Simulation summary

Crystal	Space group	Method	Remark	Formation energy [eV/atom]
In3Al2GaP6	C2/m	DFT-LDA	doubtful: it includes the strain energy of another functional's geometry	-0.14
AgPdRhTi	Pmmm, orthorhombic	HSE	-	-0.50